First-principles data

zircon-type ThGeO4, T = 300 K / DFT (r2SCAN) / size of cubic forces relative to harmonic forces in per cent for classical thermal motion: 14 / four-phonon share of heat-carrying phonon scattering in per cent: 4 / off-diagonal contribution to lattice thermal conductivity in percent: 3
monoclinic K2Sn2Se5 [C2/c] / r²SCAN+rVV10 / formation energy from the elements: -0.86 eV atom⁻¹
monoclinic Ho(CH3ON)2(HCO2)3 [C2] / DFT (r2SCAN) (remark: without LO-TO splitting) / ω_max(Γ): 3548 cm⁻¹
rhombohedral Bi2GeSe4 [R-3m], conduction-band electrons / HSE06 + SOC / 600 K Seebeck coefficient when doped to 1e+18 carriers per cubic centimeter: -275 uV/K / 600 K Seebeck coefficient when doped to 1e+19 carriers per cubic centimeter: -206 uV/K / 600 K Seebeck coefficient when doped to 1e+20 carriers per cubic centimeter: -88 uV/K
Cu2HgIn2S5 [Cm] / r²SCAN + SOC (remark: The undoped crystal's own electrons and holes change the coefficient by 10 μV/K or more up to 10¹⁹ per cm³ at 300 K, up to 10²⁰ at 600 K and up to 10²⁰ at 900 K, and the second set's often at heavier doping and lower temperature too. Those values, of which some even have their sign reversed, hang on the gap, and on giving electrons and holes the same relaxation time. r2SCAN usually makes a gap too narrow. HSE06 gives these bands a gap of 0.75 eV) / smallest principal value of intrinsic σ/τ at room temperature: 0.58 ×10¹⁸ per Ω m s / smallest principal value of intrinsic σ/τ at 600 K: 1.6 ×10¹⁸ per Ω m s / smallest principal value of intrinsic σ/τ at 900 K: 3.0 ×10¹⁸ per Ω m s
epsilon-Cu15Si4 / DFT (r2SCAN) / Cu-projected ⟨ωph⟩: 160 cm⁻¹ / Si-projected ⟨ωph⟩: 284 cm⁻¹
cubic TiRuRhAl [F-43m], conduction-band electrons / r²SCAN + SOC (remark: The undoped crystal's own electrons and holes change the coefficient by 10 μV/K or more up to 10¹⁹ per cm³ at 300 K, up to 10²⁰ at 600 K and up to 10²¹ at 900 K, and the second set's often at heavier doping and lower temperature too. Those values hang on the gap, and on giving electrons and holes the same relaxation time. HSE06 gives these bands a gap of 0.45 eV) / 600 K Seebeck coefficient when doped to 1e+18 carriers per cubic centimeter: -23 uV/K / 600 K Seebeck coefficient when doped to 1e+19 carriers per cubic centimeter: -42 uV/K / 600 K Seebeck coefficient when doped to 1e+20 carriers per cubic centimeter: -165 uV/K / 600 K Seebeck coefficient when doped to 1e+21 carriers per cubic centimeter: -105 uV/K
trigonal Zn4MnS5 [P3m1], T = 600 K / DFT (r2SCAN) / size of cubic forces relative to harmonic forces in per cent for classical thermal motion: 30 / four-phonon share of heat-carrying phonon scattering in per cent: 39
monoclinic Y4SiSe2S [P2/m] / DFT (r2SCAN) / maximum phonon energy: 42 meV
β-AgVO3 [Cm] / DFT (r2SCAN) / specific isochoric heat capacity cv at T = 298 K: 0.467 J/g·K
MnSeS [R3m], at 300 K / r²SCAN+rVV10 / size of cubic forces relative to harmonic forces in per cent for classical thermal motion: 18 / four-phonon share of heat-carrying phonon scattering in per cent: 8 / off-diagonal contribution to lattice thermal conductivity in percent: 0.00
Sr3Al2As4 [C2/c] / HSE06 + SOC / intrinsic conductivity normalised by the scattering time τ along the axis of highest σ at 900 K: 0.00019 ×10¹⁸ per Ω m s / electrical conductivity divided by relaxation time (undoped, second-best conducting axis, 900 K): 9.2e-05 ×10¹⁸ per Ω m s / smallest principal value of intrinsic σ/τ at 900 K: 5.7e-05 ×10¹⁸ per Ω m s
tetragonal Hf2ZrNi4Bi4 [I-42m] / DFT (r2SCAN) / root-mean-square displacement of Hf along one axis at 0 K: 0.030 Å / root-mean-square displacement of Zr along one axis at 0 K: 0.035 Å / root-mean-square displacement of Ni along one axis at 0 K: 0.041 Å / root-mean-square displacement of Bi along one axis at 0 K: 0.030 Å
orthorhombic K2PrCl5 [Pnma], T = 300 K / r²SCAN+rVV10 / 50% quantile of the κL-weighted phonon frequency distribution: 32 cm⁻¹ / 90% quantile of the κL-weighted phonon frequency distribution: 97 cm⁻¹
orthorhombic SrSn2O3 [Pcca], conduction-band electrons / r²SCAN + SOC / maximum PF/τ at room temperature: 10 ×10¹⁰ W/(m K² s) / maximum PF/τ at 600 K: 24 ×10¹⁰ W/(m K² s) / maximum PF/τ at 900 K: 35 ×10¹⁰ W/(m K² s)
monoclinic BaSn(OH)6 [P21/c] / DFT (r2SCAN) / phonon contribution to the Helmholtz free energy (T = 50 K): 167 meV/atom / phonon contribution to the Helmholtz free energy (T = 100 K): 166 meV/atom / phonon contribution to the Helmholtz free energy (T = 200 K): 158 meV/atom / phonon contribution to the Helmholtz free energy (T = 298 K): 144 meV/atom / phonon contribution to the Helmholtz free energy (T = 600 K): 75 meV/atom / phonon contribution to the Helmholtz free energy (T = 1000 K): -62 meV/atom